Crystal	Space group	Method	Result
LaZn3Al	Cmme	r2SCAN	Bader partial charge averaged over La sites 1.47 e; Bader partial charge averaged over Zn sites -0.67 e; Bader partial charge averaged over Al sites 0.54 e
BiCuSCl2	Cmcm, no. 63	r2SCAN	Bader partial charge averaged over Bi sites 1.52 e; Bader partial charge averaged over Cu sites 0.62 e; Bader partial charge averaged over S sites -0.82 e; Bader partial charge averaged over Cl sites -0.66 e
Tl2Fe2O7	R-3m, no. 166	r2SCAN+U	Bader partial charge averaged over Tl sites 1.69 e; Bader partial charge averaged over Fe sites 2.00 e; Bader partial charge averaged over O sites -1.06 e
CaY4S4	C2/m, no. 12	r2SCAN	Bader partial charge averaged over Ca sites 1.41 e; Bader partial charge averaged over Y sites 1.35 e; Bader partial charge averaged over S sites -1.71 e
MnRh3Ga4	P4/mmm, no. 123	r2SCAN	Bader partial charge averaged over Mn sites 0.30 e; Bader partial charge averaged over Rh sites -0.68 e; Bader partial charge averaged over Ga sites 0.44 e
V5Fe4P4	I4/m, no. 87	r2SCAN	Bader partial charge averaged over V sites 0.99 e; Bader partial charge averaged over Fe sites 0.19 e; Bader partial charge averaged over P sites -1.43 e
Pa2Se4Br	Ima2, no. 46	r2SCAN+rVV10	Bader partial charge averaged over Pa sites 2.12 e; Bader partial charge averaged over Se sites -0.92 e; Bader partial charge averaged over Br sites -0.58 e
La2Rh4Sb3As	P-4m2, no. 115	r2SCAN	Bader partial charge averaged over La sites 1.59 e; Bader partial charge averaged over Rh sites -0.73 e; Bader partial charge averaged over Sb sites 0.02 e; Bader partial charge averaged over As sites -0.33 e